Calculated properties

Within DFT (r2SCAN), CaNiSn (space group P2_1/c) is found to have a formation energy from the elements of -0.48 eV per atom.
ThMnCo4 (041) (space group Cmmm) was studied in DFT (r2SCAN), where its γ_surf equals 1.86 J m⁻².